vdW-DF-C09 run on Y2Ni2Sn, (100) film, about 7 Å thick (on the ordered crystal's own axes), with Cu for the outermost Ni finished: work function = 2.69 eV
LAK run on IrSiTe (P21/c, No. 14), (001) face, 11.6 Å film finished: work function = 4.56 eV
vdW-DF2 run on Sr2Ni3 intermetallic, (110)-oriented slab, about 9 Å thick, with La for the outermost Sr finished: work function = 3.38 eV
PBEsol run on HfAuAl intermetallic (P-62m, No. 189), (10-10) face, 5.8 Å film finished: work function = 3.99 eV
PBEsol run on Co3Pt4Cu intermetallic (P4/mmm, No. 123), (110) face, 9.5 Å film finished: work function = 5.23 eV
r2SCAN run on NbMn4P2 (P42/mnm), (100) surface, 6.7 Å film (remark: doubtful) finished: work function = 3.84 eV
EV93 run on Mn5Ga6 intermetallic (Immm, No. 71), (001) face, 17.7 Å film finished: work function = 3.85 eV
PBEsol run on Ca8Rh (Fm-3m), (111) surface, 12.7 Å film finished: work function = 2.81 eV